First-principles data

LDA on r²SCAN+rVV10 geometries run on a free-standing (001) film of 6 cation layers cut from polar orthorhombic (Pca21) HfO2, polar axis c, with 2 × (OH⁻ added on the positive face and H⁺ added on the negative face) per 26 Å² cell, faces named by its polarization as cut (remark: not checked against measurements; the film left that phase as it relaxed, and what it became depends on the search) finished: slab energy in excess of the bulk crystal and free H₂O at 0 K, divided by the total area of both surfaces = 0.255 J/m², relative energy ΔE taking the bulk m-phase (P21/c) and isolated H₂O at 0 K as zero = 118.2 meV per cation
one-shot HSE06 on r²SCAN+rVV10 orbitals and geometries run on unsupported 8-cation-layer ZrO₂ (100) slab cleaved from the tetragonal P42/nmc phase, indexed using lattice constants 3.6 × 3.6 × 5.2 Å, uncoated, variable-cell relaxation in plane, as-cut area basis (remark: not checked against measurements; the film left that phase as it relaxed, and what it became depends on the search) finished: surface excess energy per unit area relative to the parent crystal, averaged over both sides = 0.753 J/m², total energy relative to the bulk m-phase (P21/c) = 316.6 meV per cation